Computed values

Formula; Symmetry; System; Method; Remark; Result
4H-SiC (P63mc) at a substitutional Al doping level of 3.8×10²⁰/cm³ (0.781% of C lattice sites); -; periodic array of neutral dopants, site beside 4 Si (quasi-cubic), at the undoped r2SCAN lattice, site symmetry 3m; r2SCAN; "not checked against measurements; another form is close in energy, and other methods may prefer it"; "mean nearest-neighbor distance of Al 2.202 Å; shortest nearest-neighbor distance of Al 2.175 Å; longest nearest-neighbor distance of Al 2.211 Å; displacement of Al from the lattice site 0.05 Å; magnetic moment per dopant 1 μB; mean nearest-neighbor distance of the replaced atom in the undoped host 1.887 Å"
hexagonal SiC; P63mc, #186; substitutional Ge on the Si site at the Si-core 30° Shockley partial in the basal plane, 4H polytype, Burgers vector 1/3⟨1-100⟩, line along ⟨11-20⟩, glide plane (0001), core structure: glide set, with its core atoms paired along the line, one defect per 12.3 Å of line; HSE06 on r2SCAN geometries; the same calculation in r2SCAN missed its lab check in Si; binding energy to the dislocation (positive if they attract, charge 0) 0.14 eV
SH/H-terminated Ge(100)-(2×1), one SH and one H per dimer, with the SH groups all on one side of the row; -; etch step (*Ge)2(*GeH)Ge(SH) + HBr(g) → (*Ge)2GeBr(SH) + *GeH2 (HBr breaking the Ge-Ge dimer bond), initial-state site: d(Ge–S) = 2.26 Å, d(Ge–Ge) = 2.45, 2.46, 2.50 Å, cell area 1.28 nm²; transition-state theory on ωB97M-V//r2SCAN+rVV10; "r2SCAN+rVV10 missed its lab check on barriers; a lower path may exist"; "log10 of the rate of crossing the barrier in s⁻¹ (from the gas at 1 Torr, per free site, 25 °C) -16.8; log10 of the rate of crossing the barrier in s⁻¹ (from the gas at 1 Torr, per free site, 250 °C) -8.4; log10 of the rate of crossing the barrier in s⁻¹ (from the gas at 1 Torr, per free site, 600 °C) -3.8; log10 of the rate constant of crossing the barrier in s⁻¹ (from the adsorbed state, 25 °C) -10.4; log10 of the rate constant of crossing the barrier in s⁻¹ (from the adsorbed state, 250 °C) -0.4"
amorphous SiO2 slab with 2.1 –OSiMe3/nm² and 2.1 OH/nm² on its surface; -; "surface O atom (bonded to H and Si, and to Mo of the adsorbate; donating an H bond to O; 3.0 Å below the adsorbate-free surface's top heavy atom) beside intact adsorbed MoF6, surface concentration Γ = 0.69 nm⁻²"; r2SCAN on r2SCAN+rVV10 geometries; "one small patch, and a learned potential made the glass; the surface is metastable, as it has a lower form; at best metastable, as a reacted form is lower"; "Bader charge of O (ground state) -1.44 e; Bader charge of O (with the core hole, counting its charge) -0.88 e"
free-standing (001) slab of antipolar orthorhombic (Pbca) Hf0.5Zr0.5O2 with 6 cation layers; -; hkl for a, b, c = 10.0, 5.2, 5.1 Å, Hf and Zr on alternating planes, no adsorbates, 1 Sr_Hf and 1 V_O in each 53 Å² surface cell, dopants in cation layer 1; r2SCAN+rVV10; "this method missed its lab check; the doped film is only metastable with the dopants in the middle; includes a rearrangement of a face with the dopants in the middle"; segregation energy from the film's middle (negative if favorable) -2.432 eV per Sr
β-Ga2O3; C2/m; F on O's site next to Li on Ga's site, charge +2, spin 3/2, on the Ga site with 4 O at a mean 1.84 Å and the O site with 4 Ga at a mean 2.01 Å, about Cs symmetry, nucleus: Ga with 6 O at 1.93 to 2.06 Å, 4.4 Å from the atom with the most spin, mean of 2 alike; DD-PBE0 on HSE06 geometries; "the ground state is unsure; the isotropic part lacks core polarization"; "isotropic ⁶⁹Ga hyperfine coupling a -18.3 MHz; axial ⁶⁹Ga hyperfine coupling b (A∥ = a + 2b) -0.19 MHz"
InGaZnO4 (amorphous, quench rate = 3 K/ps); -; "O atom (bonded to 1 In, 1 Ga and 2 Zn; 2.83 Å from the defect) at an O vacancy with one H 2.2 Å away (charge -1; as H on metal; the missing O was bonded to 1 In, 1 Ga and 2 Zn; the metals nearest to the vacant site are Ga at 1.7 Å, Zn at 1.8 Å, Zn at 2.3 Å, In at 2.4 Å and Zn at 2.9 Å)"; HSE06 on r2SCAN geometries; "such values missed their lab check; a learned potential made the glass; metals trap two of the electrons, and in HSE06 such forms are almost never as stable as charge +1; the sign means little, as η is near 1"; quadrupole coupling C_Q of ¹⁷O -1.47 MHz
defect complex of an oxygen vacancy and an added nitrogen atom near the a-HfO2/a-InGa3Zn2O8 heterointerface; -; 1.4 Å from interface 1 on the amorphous InGa3Zn2O8 side; HSE06; "one site in one model; the defect moves or rebonds away from this site"; "net spin moment (charge state +3) 2 μB; length of the N atom's shortest bond, to O (charge state +3) 1.220 Å; intrinsic atomic orbital (IAO) charge of the N atom (charge state +3) -0.47 e; largest Hirshfeld spin of one atom, on N (charge state +3) 0.85 μB"